Calculations on CN adlayer on the Si-terminated WSi₂(112) surface (tetragonal phase) (in-plane cell area 1.24 nm²) with r²SCAN+rVV10//rev-vdW-DF2 (remark: not checked against measurements; the surface itself rearranges; may be far too high, as forms that rebuild the surface were set aside) yield a mean formation energy per adsorbate (11.3 per nm², against CH4(g), NH3(g) and H2(g)) of 3.05 eV and a mean formation energy per adsorbate (12.9 per nm², against CH4(g), NH3(g) and H2(g)) of 3.06 eV.

Calculations on an adlayer of acac on Si-terminated PtSi(011) (axes b < a < c) (1.58 nm² cell, acac: acetylacetonate) with r²SCAN+rVV10//rev-vdW-DF2 (remark: not checked against measurements) yield a mean formation energy per adsorbate (1.3 per nm², against CH4(g), H2O(g) and H2(g)) of 3.73 eV and a mean formation energy per adsorbate (1.9 per nm², against CH4(g), H2O(g) and H2(g)) of 3.73 eV.